formula, space group, method, density [g cm⁻³], ΔE vs. competing phases [meV per atom], atomisation energy per atom [eV per atom]
hexagonal Zr₂CuN₃, P-6m2, r²SCAN, 5.96, 119, 6.23